DFT results

Task: estimate the r2SCAN+rVV10 result for a CoAl/HfO2/CoAl capacitor (polar Pca2_1 (001) film, (110) electrodes, short-circuited) (8 cation planes thick, CsCl-type CoAl strained to fit the film, abrupt single-domain model, polarization counted from cubic fluorite, at the interface that the polarization points away from) (remark: not checked against measurements; the electrode is strained by up to 7.3%).
Answer: areal density of contacts from the film's Hf to the electrode's Al 16.6 per nm², shortest length of contacts from the film's Hf to the electrode's Al 2.92 Å, mean length of contacts from the film's Hf to the electrode's Al 3.24 Å, areal density of contacts from the film's Hf to the electrode's Co 10.2 per nm², shortest length of contacts from the film's Hf to the electrode's Co 3.14 Å and mean length of contacts from the film's Hf to the electrode's Co 3.23 Å

Task: estimate the r2SCAN+rVV10 result for the short-circuited Al(110)/Pca2_1-Hf0.5Zr0.5O2(001)/Al(110) heterostructure (8 cation planes thick, ordered alloy, fcc Al strained to fit the film, abrupt single-domain model, polarization counted from cubic fluorite, at the interface that the polarization points toward) (remark: not checked against measurements; the electrode is strained by up to 6.9%; an electrode reconstructed).
Answer: areal density of contacts from the film's Hf to the electrode's Al 12.6 per nm², shortest length of contacts from the film's Hf to the electrode's Al 2.85 Å and mean length of contacts from the film's Hf to the electrode's Al 3.11 Å